Calculations on Li2AlV3S8 (space group C2/m) with DFT (r2SCAN) yield a magnetic moment per atom of 0.29 μ_B/atom.